First-principles data

cubic AlSc in Pm-3m, #221, manganese incorporated on the scandium sublattice, chemical-potential range limited by precipitation of the pure elements or by vacancies forming spontaneously, without other compounds as competing phases by r²SCAN (remark: not checked against measurements) => solution energy (Sc-rich, Mn from bulk Mn) 0.70 eV, solution energy (Al-rich, Mn from bulk Mn) -0.29 eV
α-cristobalite SiO2(101) with 4.9 single silanols per nm², band of the Hf-H stretch of HfH bonded to two Cl and two O (one mode per cell) at the reacting site after the step O-HfCl3* + H2 → O-HfHCl2* + HCl (earlier: HfCl4 binds at O-H and loses Cl as HCl), 1.6 nm² cell by HSE06-D3(BJ) (remark: the product may have lower forms) => mean length of the stretching bonds 1.837 Å
protonolysis reaction Co(CH2CHCH2)(CO)3 + CH3CH(CH3)OH → Co(CH3CH(CH3)O)(CO)3 + CH3CHCH2 in the gas phase by PW6B95-D3(BJ)//ωB97X-D3(BJ) (remark: the same calculation in ωB97M-V missed its lab check on activation energies) => activation enthalpy at 298 K (from separated reactants, triplet path) 99.8 kJ/mol
missing arsenic atom near the interface of In0.5Ga0.5As coherently grown on InP(001), 0.8 Å deep in In0.5Ga0.5As, measured from interface 1 by r²SCAN (remark: one site in one model; one charge is only metastable; the same calculation in HSE06 missed its lab check) => transition level above valence band of In0.5Ga0.5As (+3/+2) -0.31 eV, transition level above valence band of In0.5Ga0.5As (+3/+1) -0.52 eV, transition level above valence band of In0.5Ga0.5As (+2/+1) -0.73 eV, transition level above valence band of In0.5Ga0.5As (+1/0) 0.45 eV, transition level above valence band of In0.5Ga0.5As (+1/-1) 0.39 eV, transition level above valence band of In0.5Ga0.5As (0/-1) 0.34 eV
elementary step TiF4(ads) + SiI3(ads) → TiF3(ads) + SiFI3(ads) on Si-terminated C49 TiSi2(021) (a < c < b axis setting) by rev-vdW-DF2 (remark: this method missed its lab check; the surface itself rearranges; an adsorbate has partly split; further bonds break past the saddle) => activation barrier from the separately adsorbed reactants 0.60 eV
gaseous SeH(NEt2), name: (diethylamido)hydridoselenium by ωB97X-D3(BJ) => zero-point energy 4.025 eV
one F atom replacing one O atom in amorphous Ga-Zn oxide (Ga:Zn atomic ratio 2:1) by r²SCAN (remark: a learned potential made the glass; not checked against measurements) => standard deviation over sites of the reaction energy of filling the O vacancy (from ½F2, charge 0 when empty and +1 when filled, Fermi level at the conduction band minimum) 0.42 eV, standard deviation over sites of the reaction energy of filling the O vacancy (from ½F2, charge +2 when empty and +1 when filled, Fermi level at the conduction band minimum) 0.47 eV
monoclinic ZrO2 in P21/c, Ge on Zr's site next to N on O's site, charge 0, spin 1/2, on the O site with 3 Zr at a mean 2.09 Å, about C1 symmetry, nucleus: Ge with 5 O at 1.86 to 2.07 Å and 1 N at 1.93 Å, part of the defect, 1.93 Å from the atom with the most spin by PBEsol on HSE06 geometries (remark: this charge is never the stable one) => quadrupole coupling eQVzz/h of ⁷³Ge 14.5 MHz, net spin on the atom (in its Voronoi cell) -0.005 electrons
IrAl (CsCl prototype), Σ3 (112)[1-10] symmetric tilt grain boundary, Ag on Ir site, one solute per 0.88 nm² of boundary area by RPBE (remark: not checked against measurements) => segregation energy from a substitutional site in bulk IrAl (negative if bound) (most stable site) -0.64 eV
reaction Ru(MeCp)2* → Ru(MeCp)* + (MeCp)* on Ru(0001) precovered with 7.5 CO per nm², surface cell area 1.59 nm² by RPBE//rev-vdW-DF2 (remark: the clean surface was searched harder than the layer; the clean surface's value is doubtful) => energy of the transition state less that on the clean surface, both relative to the gas 1.12 eV
beta-Si3N4, defect pair of carbon incorporated on the silicon sublattice and carbon incorporated on the silicon sublattice, total magnetic moment 1 μB for q = -1 and 0 μB for q = -2, metastable configuration at q = -1 by DD-r2SCAN (remark: one charge is never the lowest (negative U); such barriers missed their lab check, and real ones can be far lower) => Marcus capture barrier (hole capture at charge -2) 0.33 eV
a-In-Ga-O (cation ratio In:Ga = 3:1), In atom (bonded to 6 O; 3.58 Å from the defect) at interstitial H (charge -1; as a hydroxyl; nearest metals Ga at 2.4 Å, In at 2.6 Å, In at 2.7 Å, In at 2.8 Å and In at 2.9 Å) by HSE06 on r2SCAN geometries (remark: such values missed their lab check, which had only other elements; a learned potential made the glass; metals trap two of the electrons, and in HSE06 such forms are almost never as stable as charge +1; includes a lasting rearrangement of the glass) => quadrupole coupling C_Q of ¹¹⁵In 156 MHz